| Formula | Space group | Case | Theory | DOS within ~0.4 eV of EF [states/eV per atom] |
|---|---|---|---|---|
| orthorhombic NbTa₂N₃ | Amm2, No. 38 | O substituting for N (O(N)) (next to 2 Nb and 4 Ta), 1 out of 15 | DFT-PBEsol | 0.099 |
| WSiC2 | R3m | Ga substituting for Si, 14.3% Ga | DFT-PBE | 0.383 |
| V | Im-3m | neutral H interstitial, 32-atom cell | DFT-PBE | 1.534 |
| rhombohedral ordered Zr₀.₅Ti₀.₅N | R3̄m, No. 166 | neutral vacant Ti site (Va(Ti)), 28-atom simulation cell | DFT-PBEsol | 0.282 |